According to RPBE-D3//r²SCAN+rVV10, CF4 adsorbed on β-Si3N4(0001) with 6.0 F and 6.0 NH per nm² (coverage 0.67 per nm², intact) (remark: not checked against measurements) has an adsorption energy (negative if bound) of -0.16 eV. At the LC-ωPBE level, a gallium dangling bond back-bonded to three nitrogen atoms near the interface of Al2O3 with the (0001) surface of Al0.25Ga0.75N (0.9 Å into the Al0.25Ga0.75N from interface 1, the Ga face, (0001), of Al0.25Ga0.75N against Al2O3, total charge 0, reaction: Ga• + NH3 → Ga-NH2 + H) (remark: one path at one site in one model; the released atom ends up bonded, not free; not checked against measurements) shows an energy of the transition state relative to the neutral dangling bond alone and NH3 in the gas of 2.17 eV and an energy of the final state relative to the neutral dangling bond alone and NH3 in the gas of 1.73 eV. According to dielectric-dependent range-separated hybrid r²SCAN, free-standing 1T-ZrSe2 monolayer with Te at the Se site (remark: a charge is only barely stable) has a most stable charge with Fermi level in mid gap of 0.00 e, a highest stable charge of 2 e and a lowest stable charge of 0.00 e. According to r2SCAN, an In atom (bonded to 5 O; 3.04 Å from the defect) at interstitial H (charge +1; as a hydroxyl; nearest metals Ga at 2.4 Å, In at 2.5 Å, In at 2.7 Å, In at 2.9 Å and In at 3.0 Å) in amorphous form of InGaZnO4 (remark: such values missed their lab check, which had only other elements; a learned potential made the glass; the sign means little, as η is near 1) has a quadrupole coupling C_Q of ¹¹⁵In of -160 MHz and a field-gradient asymmetry η of 0.99. According to PBEsol, germanium-doped o-HfO2 (Pbcn), dopant content 18.8% of cation sites (σ = 0, single SQS configuration, Hf26Ge6O64) (remark: not checked against measurements; the monoclinic phase is strongly distorted) has an energy relative to the monoclinic phase of 40.0 meV per formula unit. According to transition-state theory on r²SCAN+rVV10, MoCl5 adsorbed on a full inhibitor layer of 1,2,4-triazole (bound by triazole → C2H3N3*; 2.7 per nm²), less one molecule per cell, on bare (110) face of tungsten (lateral cell area 1.48 nm², under 10 Pa of gas) (remark: not checked against measurements; with estimated vibrations) has a log10 of the equilibrium fractional coverage by the intact molecule, ignoring reactions (400 °C) of 0.0. According to HSE06, a substitutional B impurity at the Ba site in rhombohedral TiBaO3 (remark: not converged with the cell's size; this method missed its lab check on levels) has a zero phonon line (hole capture at charge 0) of 3.46 eV, a relaxation energy (hole capture at charge 0) of 0.86 eV, a mean phonon energy (hole capture at charge 0) of 84 meV, a lower bound on the Huang Rhys factor (hole capture at charge 0) of 10.2, a classical barrier to nonradiative capture (hole capture at charge 0) of 1.98 eV and an emission peak if radiative (hole capture at charge 0) of 2.61 eV. According to r²SCAN+rVV10//rev-vdW-DF2, breakdown of CH3NH2 already adsorbed on molybdenum (111) into CH3* and NH2* (remark: the same calculation in rev-vdW-DF2 missed its lab check) has an activation barrier from the adsorbed reactant of 1.57 eV and an energy of the transition state relative to the gas-phase reactant of 0.19 eV. At the r²SCAN+rVV10 level, the band of the skeletal bend at Mo bonded to five C and O (mixed with the skeletal bend at O bonded to C and Hf; skeletal bend at C bonded to Mo and O; the 3rd highest in wavenumber of 3 such; one mode per cell) at the reacting site after the step Mo(CO)6 → Mo(CO)5* + CO on HfO2(-111) (monoclinic, hydroxylated, terminal OH 2.3/nm², bridging OH 2.3/nm²) (lateral cell size 1.3 nm²) (remark: not checked against measurements; the product may have lower forms) shows an infrared intensity (per cell, field normal to the surface) of 6.4 km/mol. At the BEEF-vdW on rev-vdW-DF2 geometries level, an ordered monolayer of the thiol C4H10S (R-SH → RS* + H*, R = butyl, H* on a surface anion) on bare rutile TiO2(110) (remark: not checked against measurements; sensitive to the slab's thickness; a small difference, which magnifies errors; at one density or more, not every molecule is bonded to the surface; at one density or more, protons moved, so the layer isn't quite the equation's product) shows a reaction energy per added molecule (on going from 3.49 to 5.23 per nm², negative if favourable) of -0.2 eV. At the B3LYP-D4/C-PCM with 12 explicit outer waters level, the aqueous species Ga(C2H5O7P2)(OH)(H2O)2⁻ (trigonal bipyramidal, singlet, ligand bound by 2 phosphoryl O, protonated at alcohol O and phosphoryl O; ligand, in any protonation state: 1-hydroxyethane-1,1-diphosphonate) shows a mean bond length from Ga to the ligand's phosphoryl O of 1.910 Å, a mean bond length from Ga to hydroxide of 1.838 Å, a mean bond length from Ga to water of 2.047 Å, a number of hydrogen bonds donated to the outer waters of 3 and a number of hydrogen bonds accepted from the outer waters of 9. At the r2SCAN level, an In atom (with a share of the trapped electrons; neighbours O at 2.11, 2.14, 2.26 and 2.27 Å; nearest metal In at 3.11 Å; 1.75 Å from the defect) at an O vacancy holding one H (charge -1; as H on metal; the missing O was bonded to 4 In; nearest metals In at 1.7 Å, In at 1.9 Å, In at 2.2 Å, In at 3.1 Å and In at 3.7 Å) in amorphous In-Ga-Zn oxide (In:Ga:Zn = 10:1:1) (remark: such values missed their lab check, which had only other elements; a learned potential made the glass; it may ionize in a larger cell; metals trap two of the electrons, and in HSE06 such forms are almost never as stable as charge +1) shows a quadrupole coupling C_Q of ¹¹⁵In of 317 MHz and a field-gradient asymmetry η of 0.71. At the r2SCAN level, a Ga atom (bonded to 4 O; 3.95 Å from the defect) at an O vacancy (charge +2; the missing O was bonded to 2 In and 2 Zn; nearest metals In at 2.2 Å, Zn at 2.2 Å, Zn at 2.2 Å, In at 2.3 Å and Zn at 3.6 Å) in a-InGaZnO (In:Ga:Zn = 5:1:6) (remark: such values missed their lab check; a learned potential made the glass; includes a lasting rearrangement of the glass) shows a quadrupole coupling C_Q of ⁷¹Ga of 19.5 MHz and a field-gradient asymmetry η of 0.48. According to DLPNO-CCSD(T)/CBS//B3LYP-D4 plus ωB97M-V/SMD solvation, the wet-etch reaction in which aqueous HF2⁻ breaks the Si-Si bond of silicon modeled as a SiH2(OH)-SiF3 cluster (1 M etchant, 3 more waters treated explicitly, associative channel) (remark: this method missed its lab check) has a Gibbs energy of the reactant complex relative to the separated reactants (25 °C) of 11.2 kJ/mol, a Gibbs energy of the first transition state relative to the separated reactants (Si-F forms, 25 °C) of 28.4 kJ/mol, a Gibbs energy of the first intermediate relative to the separated reactants (adduct, 25 °C) of 9.6 kJ/mol, a Gibbs energy of the second transition state relative to the separated reactants (Si-Si breaks, 25 °C) of 24.8 kJ/mol, a Gibbs energy of the second intermediate relative to the separated reactants (with the bond broken and a new group on the center, 25 °C) of 13.3 kJ/mol and a Gibbs energy of the third transition state relative to the separated reactants (Si-F forms and H transfer, 25 °C) of 33.6 kJ/mol. According to r²SCAN+rVV10, Si0.5Ge0.5(100)-(2×1), with one H on each dimer atom, after adsorbing 2.4 HF per nm² (1.23 nm² cell) (remark: a rebuilt layer, which a real surface needn't reach; one random arrangement of the alloy) has a mean Bader charge (added H bonded to 1 Ge) of -0.31 e and a mean H-Ge bond length (added H bonded to 1 Ge) of 1.536 Å. At the LDA level, Σ3 (112)[1-10] symmetric tilt grain boundary of CsCl-structured RuAl with substitutional Co on Al sites (2.29 solute atoms/nm²) (remark: the functionals differ on the solute's moment) shows a magnetic moment of the Co solute of 0.43 μB. According to r²SCAN+rVV10, the reaction H(g) → H(surface) on H-covered Al(110) at a coverage of 26.7 H atoms/nm², starting from the clean surface (lateral cell area of 0.90 nm²) (remark: this method missed its lab check; a rebuilt layer, which a real surface needn't reach) has a mean reaction energy (from zero up to this coverage) of -2.37 eV. At the HISS level, O-deficient site (V_O) with 2 F added, close to the a-HfO2/a-In2O3 interface (distance from interface 1 into the amorphous HfO2: 0.0 Å) (remark: one site in one model; a lower structure may be missing; includes a wider rearrangement of the stack; not checked against measurements) shows a binding energy (positive if bound) relative to 2 free F atoms (Fermi level at the VBM of amorphous In2O3) of 4.23 eV, a binding energy (positive if bound) relative to 2 free F atoms (Fermi level at mid-gap of amorphous In2O3) of 7.19 eV and a binding energy (positive if bound) relative to 2 free F atoms (Fermi level at the CBM of amorphous In2O3) of 10.15 eV. At the binary-encounter-Bethe (BEB) theory on Hartree-Fock orbitals with an ωB97M-V threshold level, gaseous MoCl2Br (name: bromodichloromolybdenum) (remark: not checked against measurements; Hartree-Fock's electronic state may differ from DFT's) shows a peak total electron-impact ionization cross section of 13.8 Å² and an electron energy at the peak of the ionization cross section of 70 eV. At the r2SCAN level, a Ga atom (bonded to 5 O; to 6 O without the defect; 2.58 Å from the defect) at an O vacancy (charge +2; the missing O was bonded to 4 Ga; nearest metals Ga at 1.9 Å, Ga at 2.1 Å, Ga at 2.4 Å, Ga at 2.6 Å and Ga at 3.1 Å) in amorphous form of Ga2O3 (remark: not checked against measurements; a learned potential made the glass; without the cell's charged background, about 0.2 eV higher per unit of positive charge; with the core hole its sign may differ) shows an initial-state Ga 1s binding-energy shift (relative to its element's mean in the defect-free film) of 0.28 eV and an initial-state Ga 1s binding-energy shift (relative to the same atom without the defect) of 0.39 eV. At the DD-PBE0 on HSE06 geometries level, a substitutional Sc impurity at the Si site in alpha-quartz SiO2 (charge +1, spin 1, about C1 symmetry, nucleus: Si with 4 O at 1.61 to 1.66 Å, 1.66 Å from the atom with the most spin) (remark: a lower, rearranged state exists) shows a net spin on the atom (in its Voronoi cell) of 0.002 electrons. According to r²SCAN on HSE06 geometries, a substitutional F impurity at the C site next to a substitutional N impurity at the C site in 4H-SiC (P63mc) (4H polytype, charge -1, spin 1/2, on the hexagonal site of C and the quasi-cubic site of C, about C1 symmetry, nucleus: Si with 3 C at 1.89 to 1.94 Å, 2.97 Å from the atom with the most spin) (remark: the isotropic part lacks core polarization) has an isotropic ²⁹Si hyperfine coupling a of -299 MHz and an axial ²⁹Si hyperfine coupling b (A∥ = a + 2b) of -20.1 MHz. According to transition-state theory on r²SCAN+rVV10, the reaction Si-H* + Ru(EtCp)(dmpd) → Si-Ru(EtCp)* + Hdmpd (Ru(EtCp)(dmpd) = (2,4-dimethylpentadienyl)(ethylcyclopentadienyl)ruthenium) on Si(100)-(2×1):H with one H per dimer atom (lateral cell area 1.18 nm², under 10 Pa of gas) (remark: this method missed its lab check on sticking probabilities; crowded by its periodic images) has a Arrhenius activation energy of the reaction from the adsorbed state (250 °C) of 1.57 eV, a log10 of the prefactor of the reaction from the adsorbed state in s⁻¹ (250 °C) of 13.3, a log10 of the rate constant of the reaction from the adsorbed state in s⁻¹ (250 °C) of -1.9, a log10 of the reverse rate constant in s⁻¹ (250 °C) of -0.1 and a log10 of the reaction probability per collision (250 °C) of -14.6. According to r²SCAN+rVV10, lone aluminum atom on a free-standing one-layer 1H-MoS2 membrane with one vacant S column (two S atoms missing) (remark: not checked against measurements; assumes that the spin changes freely) has a barrier to pass through the sheet from where it lands of 2.50 eV. According to r²SCAN on r²SCAN+rVV10 geometries, an O atom (bonded to C and Si, and to Ru of the surface; one of 3 alike) of intact adsorbed Si(OEt)4 on adsorbate-free Ru (0001) facet (θ = 0.99 nm⁻²) has a Bader charge of O (ground state) of -1.38 e and a range of the initial-state O 1s shifts over the like atoms (highest less lowest) of 0.08 eV. At the ωB97M-V//ωB97X-D3(BJ) level, the gas-phase ion-pair formation e⁻ + RuEt(CO) → RuEt⁻ + CO⁺ + e⁻ (remark: not checked against measurements; spin-contaminated) shows a thermochemical threshold energy at 0 K of 15.71 eV. According to r²SCAN+rVV10, the reaction P-O + H2 → P-H + H-O of one molecule with one P-O bond in phosphosilicate glass (P/Si molar ratio 0.125, simulated as Si32P4O74) (local environment of one typical 1.55 Å bond: 4 O around the attacked P, 1 P and 1 Si around the departing O, with a 145° bond angle at the latter) (remark: the glass is a bond-switching model) has a zero-point correction to the energy of the molecule beside the bond before it reacts (relative to the free gas and the empty glass) of 0.15 eV and a zero-point correction to the reaction energy (from the free gas and the empty glass) of 0.27 eV. At the r²SCAN+rVV10 level, one bismuth adatom on free-standing graphene bearing a Stone-Wales defect (remark: not checked against measurements) shows a barrier to pass through the sheet from where it lands of 8.54 eV. At the PBEsol level, W36Si54N10 with an amorphous structure (melt-and-quench method) (remark: a learned potential made the glass) shows a shortest distance from N to the nearest N of 2.45 Å, a shortest distance from N to the nearest W of 1.93 Å, a shortest distance from N to the nearest Si of 1.69 Å, a shortest distance from W to the nearest W of 2.55 Å, a shortest distance from W to the nearest Si of 2.37 Å and a shortest distance from Si to the nearest Si of 2.30 Å. According to PBEsol + transition-state theory with r²SCAN vibrations, the zirconium adatom on the mixed silicon–zirconium termination of CrB-type ZrSi(111) (unreconstructed surface, lowest-energy termination) (remark: the same calculation in r2SCAN missed its lab check on pure metals' adatoms; uses lower magnetic states in which it wasn't relaxed; the path runs obliquely to this direction) has a log10 of the defect's own diffusion coefficient in cm²/s at 300 °C (along [1-10]) of -10.4, a log10 of the surface mass-transport diffusivity δD in cm³/s at 100 °C (along [1-10], stoichiometric crystal) of -58.3, a log10 of the surface mass-transport diffusivity δD in cm³/s at 300 °C (along [1-10], stoichiometric crystal) of -41.4 and a log10 of the surface mass-transport diffusivity δD in cm³/s at 400 °C (along [1-10], stoichiometric crystal) of -36.7. According to ωB97X-D3(BJ), gaseous Zr(SiCl3)Cl3⁻ (doublet, anion of: trichloro(trichlorosilyl)zirconium) has a zero-point energy of 0.238 eV, a lowest harmonic wavenumber of 17 cm-1 and a highest harmonic wavenumber of 527 cm-1. At the LAK ΔSCF on r²SCAN geometries level, an O atom (of a hydroxyl; neighbours Ga at 1.90 Å (which has 3 O), In at 2.09 Å (6 O); H at 0.972 Å; 0.97 Å from the defect) at interstitial H (charge -1; as a hydroxyl; nearest metals Ga at 2.5 Å, In at 2.6 Å, In at 2.9 Å, Ga at 3.0 Å and In at 3.1 Å) in amorphous In-Ga oxide (In:Ga = 3:1) (remark: a learned potential made the glass; metals trap two of the electrons, and in HSE06 such forms are almost never as stable as charge +1; without the cell's charged background, about 0.2 eV higher per unit of positive charge) shows a core-level O 1s binding-energy shift (relative to its element's mean in the defect-free film) of 1.68 eV.